Calculated properties

| Formula | Symmetry | Case | Theory | Remark | Result | experiment |
|---|---|---|---|---|---|---|
| titanium tin platinum selenide (TiSnPt2Se8) | P-1 | Sb-for-Pt substitution (SbPt), substitution level 1/4 | r2SCAN+rVV10 | - | a-axis length 3.722 Å; lattice constant b 6.540 Å; c lattice constant 12.02 Å; doped-site bond distance d_avg, averaged over the 6 nearest neighbours 2.686 Å; atomic volume change ΔΩ/Ω0 2.524 % | - |
| barium lead zirconium oxide (BaPbZr2O6) | Cm | N-for-O substitution (NO) (site 2 of 4), substitution level 1/24 | DD-r2SCANH | doubtful | computed maximum gap around the Fermi energy 2.651 eV | - |
| SrCa2TeO6 | R-3 | F substituting for O, 1 in 18 | r²SCAN | - | net spin magnetisation per cell 1 μB; largest atomic spin magnetic moment 0.149 μB | - |
| Sc4CoNi3 | P4/mmm | (110) surface, 4.4 Å film | r²SCAN | - | net magnetization 0.02 Bohr magnetons per atom | - |
| RuRh3 intermetallic | - | (100) slab, approximately 8 Å thick, with Os on the outermost Ru sites | GGA-PBEsol | - | electron work function 5.32 eV | - |
| Br2IZr | Amm2 | neutral Zr on the I site (ZrI), 32-atom supercell, referenced to the pure elements | vdW-DF2 | doubtful: it includes the strain energy of another functional's geometry | formation energy 4.87 eV | - |
| Mo3Se6TaTe2 | P3m1 | Sb-for-Mo substitution (SbMo) (site 2 of 3), substitution level 1/9 | r2SCAN+rVV10 | - | electronic density of states near the Fermi level (within about 0.4 eV) 0.270 states/eV per atom; spin polarisation in the vicinity of the Fermi level -2.56 %; largest atomic spin magnetic moment 0.355 μB | - |
| CaCuSn intermetallic | P4/nmm | - | HSE | - | electronic density of states near the Fermi level (within about 0.2 eV) 0.394 states/eV per atom | - |
| barium magnesium silver germanide (BaMg2AgGe) | I4mm | - | GGA-PBEsol | - | electronic density of states near the Fermi level (within about 0.4 eV) 0.454 states/eV per atom | - |
| HfSi3Ge3C7 | Cm | - | HSE | doubtful: it includes the strain energy of another functional's geometry | mixing energy relative to HfSi6C7 and HfGe6C7 in the Imm2 structure 2.784 meV/atom | - |
| lead tin telluride (PbSn2Te3) | Immm | (010)-oriented surface, 12.7 Å thick film | r²SCAN | - | computed VBM–CBM gap 0.86 eV | - |
| FeBi2 | I4/mcm | - | GGA-PBEsol | - | bulk modulus B 78 GPa | - |
| strontium scandium palladium phosphide (Sr2ScPd7P3) | I-4m2 | - | r²SCAN | - | electronic density of states near the Fermi level (within about 0.4 eV) 0.390 states/eV per atom | - |
| cesium scandium silver fluoride (Cs2ScAgF6) | Fm-3m | neutral Ag on the Sc site (AgSc), 40-atom host supercell | r²SCAN | - | mean outward NN displacement Δr around the defect 0.255 Å; largest host-atom relaxation distance 0.255 Å | - |
| magnesium nickel silicide (MgNiSi) | P4/nmm | neutral Si on the Mg site (SiMg), 48-atom supercell, referenced to the pure elements | r²SCAN | doubtful | formation energy 1.06 eV | - |
| Mo2Pd3 intermetallic | - | (001) slab, approx. thickness: 10 Å, orientation: {100} (parent cubic basis), substitution: Ag for outermost Pd | GGA-PBEsol | - | electron work function 4.31 eV | - |
| hafnium dioxide | P42/nmc | (101)-oriented surface, 5.8 Å thick film | GGA-PBEsol | - | electron affinity χ 2.44 eV | HfO2 (phase not stated): electron affinity 2.5 eV |
| zirconium vanadium nitride (Zr2VN3) | Immm | (010)-oriented surface, 8.9 Å thick film | DFT-LDA | - | net magnetization 0.00 Bohr magnetons per atom | - |
| HC2N3 | Cmc21 | (110) surface, 11.6 Å film | HSE | - | ionisation energy 7.43 eV | - |
| Ru3CoNiAl5 intermetallic | P4mm | neutral vacant Ru site (VRu) (next to 8 Al, 1 Co and 5 Ru), 40-atom host supercell | r2SCAN-L | - | electronic density of states near the Fermi level (within about 0.4 eV) 0.524 states/eV per atom | - |
| CoO8Cl2 | - | sheet | r²SCAN | - | largest atomic spin magnetic moment 2.665 μB | - |
| Cu3Au-type Pd3Sn | - | Ti-for-Sn substitution (TiSn), substitution level 1/8 | r2SCAN-L | - | substitution energy E_sub -0.49 eV | - |
| rhombohedral bismuth iron oxide | R3c | Ga-for-Fe substitution (GaFe), substitution level 1/8 | r²SCAN | - | substitution energy E_sub -0.73 eV | - |
| Yb2CN2O2 | P-3m1 | Se substituting for N, 1 in 8 | r²SCAN | doubtful | electronic density of states near the Fermi level (within about 0.4 eV) 3.122 states/eV per atom | - |
| C6SiSn | I-4 | - | GGA-PBEsol | - | hole effective mass (harmonic mean over directions) 0.438 m0; median energy of optical transitions 6.562 eV | - |
| ScRhPtSn | I-4m2 | - | r²SCAN | - | electronic density of states near the Fermi level (within about 0.4 eV) 0.436 states/eV per atom | - |
| inverse Heusler AlCoMn2 | - | Hf-for-Al substitution (HfAl), substitution level 1/8 | BLYP | doubtful: the moment doesn't fit the electron count, so bands are partly filled on this k-mesh | net spin magnetisation per cell 16.86 μB; largest atomic spin magnetic moment 2.450 μB | - |
| yttrium niobium carbide (YNb17C9) | R3m | - | r²SCAN | - | a-axis length 9.460 Å; c lattice constant 15.04 Å | - |
| Sc2NbZn intermetallic | P4/mmm | (110)-oriented surface, 6.5 Å thick film | HSE03 | - | electron work function 3.54 eV | - |
| As2GaIn6Sb5 | R3m | Al-for-In substitution (AlIn) (site 4 of 6), doped with 16.7% aluminum | r2SCANh | - | computed energy gap between occupied and unoccupied states 0.019 eV | - |
| I2OTa | C2/m | - | HISS | - | electron band mass 0.78 m0 | - |
| magnesium mercury zinc telluride (MgHgZn2Te4) | P3m1 | (11-20)-oriented surface, 11.0 Å thick film | GGA-PBEsol | - | ionisation energy 5.18 eV | - |